Ca7La4Ge6(001) surface (C2/m, #12) | r²SCAN | work function Φ 2.65 eV
NiAs-type magnesium sulfide | HSE06+D3 | calculated electronic band gap 4.56 eV
KNa3Pt4As4S8 (P1) | r²SCAN, over all directions | CBM effective mass 0.70 m_0
Hf3C2As2 (R-3m, #166) | r²SCAN | calculated electronic band gap 0.00 eV